Task: estimate the PBEsol result for RbMgCrBr6 (P312).
Answer: magnetic moment per atom 0.3 Bohr magnetons per atom